First-principles data

## carbon (C) [Fd-3m], (110) in-plane biaxial strain of +1.2%
PBEsol results
strain energy: 5.702 meV per atom
average in-plane stress (σ_xx + σ_yy)/2 (tensile > 0): 14.33 GPa

## Ga3BNAs3 [Cm]
rev-vdW-DF2 results
remark: doubtful: it includes the strain energy of another functional's geometry
enthalpy of formation: -0.07 eV atom⁻¹